crystal & system & functional & remark & base-10 logarithm of the desorption rate constant in s⁻¹ at 200 °C & base-10 logarithm of the desorption rate constant in s⁻¹ at 300 °C & base-10 logarithm of the desorption rate constant in s⁻¹ at 400 °C \\
\hline
C2H4 adsorbed on Al-terminated D023-ZrAl3(110) & - & detailed balance with unit sticking on r2SCAN+rVV10//rev-vdW-DF2 & the same calculation in rev-vdW-DF2 missed its lab check on binding energies & 5.6 & 7.5 & 8.8 \\
Al(CH3CH(CH2)CH3)2(acac) adsorbed on Al-terminated NiAl(100) & acac: acetylacetonate & detailed balance with unit sticking on rev-vdW-DF2 & this method missed its lab check on binding energies & -15.5 & -9.1 & -4.6 \\
IrF₅ adsorbed on the Ir(100) surface & - & detailed balance with unit sticking on r2SCAN+rVV10//rev-vdW-DF2 & the same calculation in rev-vdW-DF2 missed its lab check on binding energies & -31.4 & -22.7 & -16.6 \\